First-principles data

Within rev-vdW-DF2, solid Zn2(C9H20N3)2(hmds)2 (C9H20N3 has SMILES CCN(CC)C(=[N-])N(CC)CC) (molecular crystal, space group P-1, 2 formula units per primitive cell) is found to have a density ρ of 1.195 g/cm^3.
A random distribution of Mg on the Rh sublattice of Rh (Fm-3m) (12.0 per 100 lattice sites) was studied in PBEsol, where its calculated density equals 11.3 g/cm^3 and its volume change relative to the perfect crystal with the same number of lattice sites (uncertainty at least 0.5 percentage points) equals 2.0 %.
tetragonal (P42/nmc) ZrO2 with Al on 12.5% of the cation sites and compensating vacancies on 3.12% of the O sites (clamped to the polar phase's (111) plane at -2% biaxial strain, in its own lowest orientation, one quasi-random Zr28Al4O62 cell) was studied in r2SCAN+rVV10 (remark: the tetragonal cell is distorted, and is tetragonal only on average), where its theoretical density equals 5.767 g/cm^3 and its effective frequency of the polar lattice vibrations equals 285 cm-1.
solid Mg2(tBu)4 (molecular crystal, space group P21/c, 4 formula units per primitive cell) was studied in rev-vdW-DF2, where its density ρ equals 1.008 g/cm^3 and its lattice parameter along the unique axis equals 11.071 Å.
A random distribution of Ni on the Cu sublattice of Al2Cu (I4/mcm) (6.2 per 100 lattice sites, or 19% of the Cu sites) was studied in PBEsol, where its calculated density equals 4.52 g/cm^3 and its volume change relative to the perfect crystal with the same number of lattice sites (uncertainty at least 0.5 percentage points) equals -1.3 %.
solid Os(C11H16)(acac)2 (C11H16 has SMILES CC1=CCC2CC1CC=C2C) (molecular crystal, space group C2/c, 4 formula units per primitive cell, hypothetical packing copied from the Ru analogue) was studied in rev-vdW-DF2, where its density ρ equals 1.818 g/cm^3 and its lattice parameter along the unique axis equals 10.146 Å.
A random distribution of S on the Si sublattice of NiSi (Pnma) (6.2 per 100 lattice sites, or 12% of the Si sites) was studied in PBEsol, where its calculated density equals 6.09 g/cm^3 and its volume change relative to the perfect crystal with the same number of lattice sites (uncertainty at least 0.5 percentage points) equals 0.6 %.
Within rev-vdW-DF2, solid Ce(C13H28N3)3 (C13H28N3 has SMILES CC(C)N=C([N-]C(C)C)N(C(C)C)C(C)C) (molecular crystal, space group P21/c, 4 formula units per primitive cell) is found to have a density ρ of 1.196 g/cm^3 and a lattice parameter along the unique axis of 19.617 Å.
Randomly placed Ru atoms on W sites in W (Im-3m) (3.0 per 100 lattice sites) was studied in PBEsol, where its calculated density equals 19.5 g/cm^3 and its volume change relative to the perfect crystal with the same number of lattice sites (uncertainty at least 0.5 percentage points) equals -0.4 %.
Randomly placed Mo atoms on Ni sites in NiAl (Pm-3m) (2.8 per 100 lattice sites, or 6% of the Ni sites) was studied in PBEsol, where its calculated density equals 6.10 g/cm^3 and its volume change relative to the perfect crystal with the same number of lattice sites (uncertainty at least 0.5 percentage points) equals 2.3 %.
A random distribution of Re on the Ru sublattice of Ru (P6_3/mmc) (6.2 per 100 lattice sites) was studied in PBEsol, where its calculated density equals 13.3 g/cm^3 and its volume change relative to the perfect crystal with the same number of lattice sites (uncertainty at least 0.5 percentage points) equals 0.5 %.
monoclinic (P21/c) HfO2 with Mg on 3.12% of the cation sites and Mo on 3.12% of the cation sites (stress-free, one quasi-random Hf30MgMoO64 cell) was studied in r2SCAN+rVV10, where its theoretical density equals 9.898 g/cm^3 and its effective frequency of the polar lattice vibrations equals 341 cm-1.
Within rev-vdW-DF2, solid Fe(C7H7O2)(C5H5) (C7H7O2 has SMILES COC([O-])=C1C=CC=C1) (molecular crystal, space group P21/c, 8 formula units per primitive cell) is found to have a density ρ of 1.609 g/cm^3 and a lattice parameter along the unique axis of 5.888 Å.
Within PBEsol, site-exchange disorder in MoSi2 (I4/mmm) (long-range order parameter 0.50, where 1 is ordered and 0 random, begun with parallel moments) (remark: the lattice partly rebuilt itself on relaxing; a cell changed shape, which a film might not allow; relaxed without spin) is found to have a calculated density of 5.95 g/cm^3 and a volume change relative to the perfect crystal with the same number of lattice sites (uncertainty at least 0.5 percentage points) of 6.7 %.
bulk solid BeCl2 (framework structure, space group I41/acd, 16 formula units per primitive cell) was studied in rev-vdW-DF2, where its density ρ equals 2.137 g/cm^3, its lattice constant a equals 10.474 Å, its lattice constant c equals 18.107 Å and its lowest optical phonon frequency ω_opt(Γ) equals 48 cm-1.
Site-exchange disorder in AlSc (Pm-3m) (long-range order parameter 0.75, where 1 is ordered and 0 random, begun with parallel moments) was studied in PBEsol (remark: relaxed without spin), where its calculated density equals 3.12 g/cm^3 and its volume change relative to the perfect crystal with the same number of lattice sites (uncertainty at least 0.5 percentage points) equals 1.8 %.